Calculated properties

Si/Ce co-substituted Pca2₁ ZrO2 (Si on 3.12% of cation sites, Ce on 3.12% of cation sites), stress-free boundary conditions, one quasirandom Zr30SiCeO64 simulation cell, whole-cell polarization switching that swaps polar and spacer layers
functional: r²SCAN+rVV10
volume per cation site (at the transition state): 34.18 Å³
calculated band gap (at the transition state): 2.5 eV

wurtzite Zn0.67Mg0.33O with Ga on 4.17% of the cation sites and compensating vacancies on 2.08% of the cation sites, stress-free, one quasi-random Zn29Mg16Ga2O48 cell
functional: r²SCAN+rVV10
volume per cation site: 23.40 Å³
c/a ratio: 1.588
mean internal parameter u: 0.3860

Pca2₁ HfO2 with 6.25% Gd on cation sites, compensated by vacancies on 1.56% of O sites, (111) thin film, in-plane biaxial strain -3%, one Hf30Gd2O63 quasirandom supercell, homogeneous ferroelectric switching along the Pbcm path in which O²⁻ penetrates the cation planes
functional: r²SCAN+rVV10
remark: 4f levels left out
volume per cation site (at the transition state): 31.93 Å³
calculated band gap (at the transition state): 3.7 eV

layered hexagonal (held flat) AlN with Li on 2.08% of the cation sites and Si on 4.17% of the cation sites, stress-free, one quasi-random Al45Si2LiN48 cell
functional: r²SCAN+rVV10
volume per cation site: 19.29 Å³
c/a ratio: 1.258

antipolar orthorhombic (Pbca) Hf0.5Zr0.5O2 doped with 12.5 cat.% Ce, in-plane cell vectors of the polar phase's (001) plane scaled by -2% biaxial strain, own orientation of lowest energy, one special quasi-random Hf14Zr14Ce4O64 cell
functional: r²SCAN+rVV10
volume per cation site: 34.21 Å³
mean in-plane stress (positive if tensile): -0.4 GPa

wurtzite-type Al0.67Sc0.33N doped with zinc on 2.08% of the cation sites and oxygen on 2.08% of the anion sites, σ = 0, Al31Sc16ZnN47O SQS (one configuration), homogeneous P reversal, wurtzite → h-BN-like → inverted wurtzite
functional: r²SCAN+rVV10
volume per cation site (at the transition state): 22.04 Å³
c/a ratio (at the transition state): 1.294
calculated band gap (at the transition state): 2.1 eV

Ce-doped rocksalt Zn0.67Mg0.33O with Ce on 4.17% of cation sites and charge-compensating cation vacancies on 4.17%, stress-free, Zn28Mg16Ce2O48 SQS supercell, one configuration
functional: r²SCAN+rVV10
volume per cation site: 19.55 Å³

polar orthorhombic (Pca21) ZrO2 with Sn on 6.25% of the cation sites, (111) layer biaxially strained by -2%, one Zr30Sn2O64 quasirandom cell, no configurational averaging
functional: r²SCAN+rVV10
volume per cation site: 33.07 Å³
mean polar displacement of the anions from their fluorite sites: 0.302 Å
mean in-plane stress (positive if tensile): -8.3 GPa

vacancy-compensated Nd-doped HfO2 in the antipolar Pbca structure, 6.25% Nd on cation sites, 1.56% V_O on O sites, in-plane cell vectors of the polar phase's (111) plane scaled by 0% biaxial strain, own orientation of lowest energy, one special quasi-random Hf30Nd2O63 cell
functional: r²SCAN+rVV10
volume per cation site: 33.46 Å³
mean in-plane stress (positive if tensile): 0.1 GPa

Mg-Ti co-doped h-BN-like AlN (8.33% Mg, 8.33% Ti of cation sites), constrained to be planar, in-plane cell vectors of the wurtzite phase's (0001) plane scaled by +1% biaxial strain, one special quasi-random Al40Mg4Ti4N48 cell
functional: r²SCAN+rVV10
volume per cation site: 19.05 Å³
c/a ratio: 1.370
mean in-plane stress (positive if tensile): -24.3 GPa

polar orthorhombic (Pca21) Hf0.5Zr0.5O2 with Gd on 12.5% of the cation sites and compensating vacancies on 3.12% of the O sites, (001) film at -2% biaxial strain, one quasi-random Hf14Zr14Gd4O62 cell, lowest unconstrained path found for polarization reversal in 32 formula units
functional: r²SCAN+rVV10
remark: 4f levels left out
volume per cation site (at the transition state): 33.53 Å³
calculated band gap (at the transition state): 4.0 eV

wurtzite-type GaN with magnesium substituted on 25% and tin on 25% of the cation sites, cell relaxed to zero stress, single Ga24Mg12Sn12N48 SQS, lowest-energy polarization inversion path found with no imposed uniformity, 48 f.u.
functional: r²SCAN+rVV10
volume per cation site (at the transition state): 25.68 Å³
c/a ratio (at the transition state): 1.632
calculated band gap (at the transition state): 0.8 eV

Ca-Ti co-doped h-BN-like AlN (16.7% Ca, 16.7% Ti of cation sites), constrained to be planar, in-plane cell vectors of the wurtzite phase's (0001) plane scaled by -2% biaxial strain, one special quasi-random Al32Ca8Ti8N48 cell
functional: r²SCAN+rVV10
volume per cation site: 20.44 Å³
c/a ratio: 1.461
mean in-plane stress (positive if tensile): -37.8 GPa

Ca/Nb co-substituted Pca2₁ HfO2 (Ca on 6.25% of cation sites, Nb on 12.5% of cation sites), cell relaxed to zero stress, single Hf26Nb4Ca2O64 SQS, lowest-energy polarization inversion path found with no imposed uniformity, 32 f.u.
functional: r²SCAN+rVV10
volume per cation site (at the transition state): 33.32 Å³
calculated band gap (at the transition state): 3.3 eV

Pca2₁ HfO2 with 6.25% Er on cation sites, compensated by vacancies on 1.56% of O sites, (111) film, 0% biaxial strain, one Hf30Er2O63 SQS, lowest-barrier unconstrained switching path found, 32 f.u.
functional: r²SCAN+rVV10
remark: 4f levels left out
volume per cation site (at the transition state): 33.94 Å³
calculated band gap (at the transition state): 4.4 eV

layered hexagonal AlN, held flat, with Si substituted on 6.25% of cation sites and 2.08% of cation sites left vacant for charge compensation, in-plane cell vectors of the wurtzite phase's (0001) plane scaled by -1% biaxial strain, one special quasi-random Al44Si3N48 cell
functional: r²SCAN+rVV10
volume per cation site: 18.27 Å³
c/a ratio: 1.467
mean in-plane stress (positive if tensile): -38.2 GPa